crystal, space group, method, calculated band gap [eV]
Al3La2Li, P6_3/mmc, DFT-r2SCAN, 0.0